Calculated properties

1. α-AlF3(11-20), ligand transfer F* + SiCl2(CH3)2 → Cl* + SiFCl(CH3)2, which hands Cl to a top Al atom (originally bonded to 5 F), 1.39 nm² cell: r2SCAN+rVV10 product-state length of the new Cl-Al bond 2.10 Å